Calculated properties

Within rVV10, C$_{8}$H$_{14}$O$_{4}$ (P1) (at p = 0.5 GPa) (remark: doubtful) is found to have a direction-averaged hole mass m$_{h}$ (harmonic mean) of 4.209 mₑ.
Within HSE, SnC$_{2}$N$_{4}$ (Pn-3m) is found to have a density ρ of 1.715 g/cc, a mean distance to the closest neighbouring atom of 1.308 angstrom, an a-axis length of 7.274 angstrom and a mean distance d$_{avg}$ of the 4 nearest atoms from the Sn site of 1.948 angstrom.
Within rev-vdW-DF2, ZrP$_{2}$O$_{6}$F$_{2}$ (P-3m1) is found to have a calculated E$_{g}$^dir of 4.194 eV.
Fe9Al2Pt (P-3m1) was studied in MACE-MPA-0 (machine-learned potential), where its cell volume per atom equals 12.3 A^3/atom.
Within HSE06+D3, RuN3O3Br (P63mc) is found to have a calculated E$_{gap}$ of 2.15 eV.
Within SG4, Ca$_{5}$MgSe$_{6}$ (P-62m) is found to have a calculated E$_{g}$^dir of 2.289 eV.
Within GGA-PBEsol, Au$_{2}$MgZn (P4/mmm) is found to have a heat of formation of -0.42 eV per atom.
Within N12-SX, Ga4Al2As3Sb3 (P3m1) (-3% biaxial strain in the (0001) plane) is found to have a calculated E$_{gap}$ of 0.58 eV.
CaCdOS (P63mc) was studied in PBEsol+D3(BJ), where its Debye temperature Θ$_{D}$ from the average sound velocity equals 329.2 K.
Within GGA-PBEsol, YNaPb$_{2}$S$_{4}$ (P2/m) is found to have a heat of formation of -1.18 eV per atom.
Within optB88-vdW, PbSn$_{4}$CdSe$_{6}$ (P2/m) is found to have a calculated E$_{gap}$ of 0.00 eV.
Within DFT-LDA, HfZr4Ag (P4/mmm) is found to have a heat of formation of -0.05 eV per atom.